First-principles data

When LaAgSb2 in P4/nmm (under biaxial strain of -2.4% in the (100) plane) is calculated with r2SCAN meta-GGA (remark: doubtful), the density of states within about 0.2 eV of the Fermi level is 0.235 states/eV per atom and the energy relative to the unstrained cell is 11.84 meV/atom.

We ran PBE+D3(BJ) on SnSSe in P3m1 (on the lattice of ZrSSe) and found that its bulk modulus is 44 GPa.

When Au6CTe in P-6m2 is calculated with GGA-PBE, the theoretical band gap is 0.00 eV.

When Cd2I3Cl in R-3m (under biaxial strain of +1.6% in the (0001) plane) is calculated with PBEsol+D3(BJ), the theoretical smallest direct gap is 1.814 eV.

We ran SevenNet-0 (machine-learned potential) on Sr2LaTaO6 in P4/mmm and found that its volume is 16.2 Å³ per atom.

We ran GGA-PBEsol on IrNiSi in P63/mmc and found that its volume is 12.0 Å³ per atom.

When Ga3AlN4 in Amm2 is calculated with GGA-PBEsol, the hole mass (harmonic mean over directions) is 0.435 m_e.

We ran RPBE on rock-salt HfC in Fm-3m (-2.4% biaxial strain in the (001) plane) and found that its density of states within about 0.2 eV of the Fermi level is 0.140 states/eV per atom, its energy relative to the unstrained cell is 28.17 meV/atom and its mean in-plane stress, positive in tension is -15.12 GPa.